Simulation summary

crystal; case; functional; remark; ¹⁷O quadrupolar coupling constant C_Q [MHz]
a-InGaZnO4 model prepared by cooling at 3 K/ps; "O atom (bonded to 3 In and 1 Zn; 3.40 Å from the defect) at interstitial H (charge -1; as a hydroxyl; nearest metals In at 2.5 Å, In at 2.5 Å, In at 2.7 Å, Zn at 2.8 Å and Zn at 2.8 Å)"; LAK on r2SCAN geometries; "such values missed their lab check; a learned potential made the glass; it may ionize in a larger cell; metals trap two of the electrons, and in HSE06 such forms are almost never as stable as charge +1; includes a lasting rearrangement of the glass"; 1.85